{"compound": "BaScAlB2O7", "space_group": "R3", "method": "optB88-vdW", "energy relative to the composition-weighted average of BaAl2B2O7 and BaSc2B2O7 in their R32 forms [meV/atom]": 3.395}